MgScCu<sub>2</sub> [Fm-3m] | LDA | density of states within about 0.2 eV of the Fermi level: 0.667 states/eV per atom | mean Fermi velocity: 4.936 10⁵ m/s
HfCuNi<sub>3</sub>Zn [R3m] | PBEsol | density of states within about 0.2 eV of the Fermi level: 0.618 states/eV per atom | shear modulus (Hill average): 78.22 GPa | Young's modulus (Hill average): 205.7 GPa | elastic constant C11: 299.5 GPa | elastic constant C12: 126.3 GPa | elastic constant C13: 124.1 GPa
AuCoPd2As2 [P-4m2] | AM05 | density of states within about 0.2 eV of the Fermi level: 0.646 states/eV per atom | spin polarisation near the Fermi level: 2.69 % | largest spin moment on one atom: 1.231 μB
Ca<sub>2</sub>PdCu [Fm-3m] | PBEsol | density of states within about 0.2 eV of the Fermi level: 0.479 states/eV per atom | mean Fermi velocity: 6.531 10⁵ m/s | shear modulus (Hill average): 25.03 GPa | Young's modulus (Hill average): 64.81 GPa | elastic constant C11: 80.76 GPa | elastic constant C12: 38.60 GPa
HfZrAu2 [P4mm] | r2SCAN+SOC | density of states within about 0.2 eV of the Fermi level: 0.498 states/eV per atom | mean Fermi velocity: 4.639 10⁵ m/s
ZnAgSb [P4/nmm] | PBEsol | density of states within about 0.2 eV of the Fermi level: 0.333 states/eV per atom | shear modulus (Hill average): 8.97 GPa | Young's modulus (Hill average): 25.89 GPa | elastic constant C11: 101.8 GPa | elastic constant C12: 41.87 GPa | elastic constant C13: 76.46 GPa
CaAl<sub>3</sub>Au<sub>4</sub> [P4/mmm] | BEEF-vdW | density of states within about 0.2 eV of the Fermi level: 0.369 states/eV per atom
C54 TiGe2 [Fddd], +1% biaxial strain in the (001) plane | HSE03 | density of states within about 0.2 eV of the Fermi level: 0.291 states/eV per atom | energy relative to the unstrained cell: 1.707 meV/atom | mean in-plane stress, positive in tension: 1.882 GPa
Ba<sub>2</sub>IrZnN [P4/mmm] | HISS | density of states within about 0.2 eV of the Fermi level: 0.418 states/eV per atom | shear modulus (Hill average): 33.27 GPa | Young's modulus (Hill average): 85.11 GPa | elastic constant C11: 96.72 GPa | elastic constant C12: 17.71 GPa | elastic constant C13: 25.86 GPa
Zn<sub>2</sub>SnGeBi<sub>4</sub> [I-4] | r2SCAN+D3(BJ) | density of states within about 0.2 eV of the Fermi level: 0.077 states/eV per atom
NbCu<sub>4</sub> [I4/m] | HSE06 | density of states within about 0.2 eV of the Fermi level: 0.497 states/eV per atom | elastic constant C11: 208.1 GPa | elastic constant C12: 142.2 GPa | elastic constant C13: 117.7 GPa | elastic constant C33: 220.0 GPa | elastic constant C44: 44.25 GPa
Ti<sub>2</sub>MoGe<sub>2</sub> [C2/m] | PBEsol | density of states within about 0.2 eV of the Fermi level: 0.715 states/eV per atom | Drude plasma energy (mean over directions): 4.078 eV | resistivity times mean free path, ρλ (mean over directions): 12.41 10⁻¹⁶ Ω m²
δ′-Ti<sub>2</sub>N [I4<sub>1</sub>/amd] | PBEsol | density of states within about 0.2 eV of the Fermi level: 0.414 states/eV per atom
Ni5Sb [Cmmm] | LDA | density of states within about 0.2 eV of the Fermi level: 1.228 states/eV per atom
TiRhNiCu [Pmmm] | OFR2 | density of states within about 0.2 eV of the Fermi level: 0.272 states/eV per atom | mean Fermi velocity: 2.976 10⁵ m/s
CuAl2-type AgIn<sub>2</sub>, (110) biaxial strain, ε = -4.5% | vdW-DF-cx | density of states within about 0.2 eV of the Fermi level: 0.374 states/eV per atom | mean in-plane stress, positive in tension: -4.672 GPa
ZrCd<sub>2</sub> [Fddd] | LDA | density of states within about 0.2 eV of the Fermi level: 0.784 states/eV per atom
CsCl-type CoGa, under +4.5% shear between [001] and [110] | MS2 | density of states within about 0.2 eV of the Fermi level: 0.568 states/eV per atom | mean Fermi velocity: 2.368 10⁵ m/s | energy relative to the unstrained cell: 10.00 meV/atom | shear stress: 5.888 GPa
Sn2GeSi [Pmm2], -0.75% uniaxial strain along [010] | PBEsol | density of states within about 0.2 eV of the Fermi level: 0.071 states/eV per atom | energy relative to the unstrained cell: 0.442 meV/atom | uniaxial stress, positive in tension: -0.645 GPa
CuAu-type MgIn | PBEsol | density of states within about 0.2 eV of the Fermi level: 0.379 states/eV per atom | mean Fermi velocity: 13.29 10⁵ m/s
Sc<sub>3</sub>Co<sub>2</sub>Ga [P4/mmm], -3.6% axial strain in the [001] direction | optB86b-vdW | density of states within about 0.2 eV of the Fermi level: 0.513 states/eV per atom | spin polarisation near the Fermi level: 24.02 % | largest spin moment on one atom: 0.634 μB
TaFe<sub>4</sub>Pd [F-43m] | WC | density of states within about 0.2 eV of the Fermi level: 1.068 states/eV per atom | spin polarisation near the Fermi level: -38.55 % | largest spin moment on one atom: 1.872 μB
Mo5NbRh2 [P-4m2], on the lattice of Ta5NbRh2 | r2SCAN-L | density of states within about 0.2 eV of the Fermi level: 1.390 states/eV per atom
Co2C [Pnnm], -2.25% biaxial strain in the (001) plane, other dimensions held | r²SCAN | density of states within about 0.2 eV of the Fermi level: 0.813 states/eV per atom | energy relative to the unstrained cell: 18.89 meV/atom | mean in-plane stress, positive in tension: -16.24 GPa
Ta<sub>2</sub>Si<sub>3</sub>C<sub>4</sub>Ge [I-4m2], (110) biaxial strain, ε = -1.5% | PBEsol | density of states within about 0.2 eV of the Fermi level: 0.532 states/eV per atom | energy relative to the unstrained cell: 3.948 meV/atom | mean in-plane stress, positive in tension: -3.242 GPa
MgSc2Sn [P4/mmm] | r²SCAN | density of states within about 0.2 eV of the Fermi level: 1.004 states/eV per atom | mean Fermi velocity: 2.783 10⁵ m/s | Drude plasma energy (mean over directions): 3.660 eV | Drude plasma energy (in the basal plane): 3.813 eV | Drude plasma energy (along c): 3.333 eV | resistivity times mean free path, ρλ (mean over directions): 15.16 10⁻¹⁶ Ω m²
SrAu<sub>2</sub>Cd [R-3m], with the lattice vectors of SrAu<sub>2</sub>In | LDA | density of states within about 0.2 eV of the Fermi level: 0.388 states/eV per atom | mean Fermi velocity: 8.584 10⁵ m/s
MgGa<sub>2</sub>Si<sub>2</sub> [I4/mmm], with the lattice vectors of MgGa<sub>2</sub>Al<sub>2</sub> | PBEsol | density of states within about 0.2 eV of the Fermi level: 0.434 states/eV per atom
TiPd<sub>5</sub>Si<sub>4</sub> [P4/mmm] | r²SCAN | density of states within about 0.2 eV of the Fermi level: 0.475 states/eV per atom | spin polarisation near the Fermi level: 2.85 % | largest spin moment on one atom: 0.920 μB
Sc4PAsBi2 [P2/m], +5.4% shear strain between [010] and [001] | HSE06 | density of states within about 0.2 eV of the Fermi level: 0.158 states/eV per atom | energy relative to the unstrained cell: 10.14 meV/atom | shear stress: 2.625 GPa
LaCu<sub>2</sub>Pt<sub>3</sub> [Cmmm] | BEEF-vdW | density of states within about 0.2 eV of the Fermi level: 0.425 states/eV per atom
Ca<sub>4</sub>TeSI<sub>2</sub> [P2/m], with the lattice vectors of Ba<sub>4</sub>TeSI<sub>2</sub> | HSE06 | density of states within about 0.2 eV of the Fermi level: 0.357 states/eV per atom